Computed values

PET-OMAD-S (machine-learned potential) run on La2Cs2SeSTe2 (space group Pm, No. 6) finished: mixing energy relative to LaCsSeTe and LaCsSTe in the R3m structure = 0.716 meV per atom